{"formula": "CaZr2TeO8", "sg": "Cmmm", "case": "+1.5% biaxial strain in the (001) plane", "xc": "HSEsol", "lowest zone-centre optic mode frequency (negative when imaginary) [1/cm]": 109.4}